TiGaAl$_{2}$Sb$_{2}$As$_{2}$ (space group P-4m2), superlattice with 2/2 periodicity
functional: rVV10
maximum spin magnetic moment on a single atom: 0.728 Bohr magnetons

Ge2P2Te, sheet, two layers, turned 180°, P over P
functional: r²SCAN+D3(BJ)
density of states within about 0.2 eV of the Fermi energy: 0.228 states/eV per atom

TaVC$_{2}$ (space group P-6m2)
functional: DFT (PBE)
magnetic moment: 0.17 μB/atom

HgZnS2 (space group P63mc)
functional: DFT (PBEsol)
enthalpy of formation: -0.46 eV atom⁻¹

chalcopyrite ZnSnAs2 (space group I-42d)
functional: r2SCAN meta-GGA
enthalpy of formation: -0.27 eV atom⁻¹
measured: formation enthalpy = -58.6 kJ/mol

Mg$_{2}$RbAgF$_{6}$ (space group P4/mmm), superlattice with 1/1 periodicity
functional: DFT (PBE)
polycrystalline shear modulus in the Voigt-Reuss-Hill approximation: 36.45 GPa
Young's modulus (Voigt–Reuss–Hill average): 93.48 GPa
Voigt-Reuss-Hill Poisson ratio ν$_{VRH}$: 0.282
longitudinal wave speed c$_{L}$ in a polycrystal: 5.199 km s⁻¹
polycrystalline transverse sound velocity: 2.863 km s⁻¹
Debye temperature (elastic): 401.0 K

Au$_{3}$CuSn$_{4}$ (space group P2/m)
functional: PBE+D3(BJ)
cell volume per atom: 21.7 A^3/atom

ZrSnS$_{2}$Se$_{2}$ (space group P3m1)
functional: rev-vdW-DF2
electron effective mass m*: 0.49 mₑ

PdPtSi$_{2}$ (space group Pmn2$_{1}$), superlattice with 2/2 periodicity
functional: DFT (PBEsol)
enthalpy of formation: -0.69 eV atom⁻¹

CdZnSeTe (space group Pmm2)
functional: DFT (PBEsol)
orientationally averaged effective hole mass (harmonic average): 0.145 mₑ

Na2Mg2SbAs (space group Pmma), 1 + 1 superlattice
functional: DFT (PBEsol)
average bond length from Sb to its 9 closest atoms: 3.098 angstrom

InS (indium(II) sulfide), 2D sheet, 2L, θ = 180°, S atop In
functional: HSE06 hybrid DFT
valence band maximum below the vacuum level: 6.61 eV

PtSSe, 2D sheet, 2L, parallel, top-layer S over bottom-layer Se
functional: PBE+D3(BJ)
remark: doubtful
valence band maximum below the vacuum level: 4.98 eV

HgGeSe$_{2}$, 2D sheet
functional: HSE06 hybrid DFT
calculated lowest direct bandgap: 0.617 eV

SbAsS$_{2}$I$_{2}$ (space group P2$_{1}$/m), superlattice with 2/2 periodicity
functional: DFT-LDA
electron effective mass m*: 0.26 mₑ

ordered In$_{0.5}$Ga$_{0.5}$S, 2D sheet, 2L, parallel, top-layer S over bottom-layer In
functional: PBEsol+D3(BJ)
remark: doubtful
E$_{vac}$ − E$_{CBM}$: 4.94 eV

ordered Mg$_{0.5}$Cd$_{0.5}$O (space group P-4m2)
functional: DFT (PBEsol)
C$_{33}$: 134.5 GPa
C$_{44}$: 44.82 GPa
maximum zone-centre phonon frequency ω$_{max}$ of the modelled cell: 509.8 cm⁻¹
Voigt-Reuss-Hill Poisson ratio ν$_{VRH}$: 0.383
longitudinal wave speed c$_{L}$ in a polycrystal: 5.472 km s⁻¹
polycrystalline transverse sound velocity: 2.386 km s⁻¹

InGaSSe, 2D sheet, 2L, parallel, top-layer Se over bottom-layer S
functional: PBE+D3(BJ)
calculated lowest direct bandgap: 1.183 eV

TiSSe, 2D sheet, 2L, θ = 180°, S atop Ti
functional: rev-vdW-DF2
density of states within about 0.2 eV of the Fermi energy: 0.231 states/eV per atom
bilayer E$_{bind}$ per unit area: 0.359 J m-2

Si (elemental silicon)
functional: Tersoff (force field)
incompressibility: 98 GPa
measured: bulk modulus = 97.7 GPa (diamond, 0 K)

HfSTe, sheet, two layers, turned 180°, Te over Hf
functional: PBE+D3(BJ)
remark: doubtful
vacuum work function: 4.83 eV

WSTe, 2D sheet, 2L, θ = 180°, S-over-hollow registry
functional: MACE-MPA-0+D3(BJ) (machine-learned potential)
bilayer E$_{bind}$ per unit area: 0.740 J m-2

ZrTiN (space group Pmn2$_{1}$)
functional: DFT (PBEsol)
remark: doubtful: it includes the strain energy of another functional's geometry
enthalpy of formation: -1.39 eV atom⁻¹

ordered Si$_{0.5}$Ge$_{0.5}$O$_{2}$ (space group F-43m), superlattice with 1/1 periodicity
functional: r2SCAN meta-GGA
cell volume per atom: 18.8 A^3/atom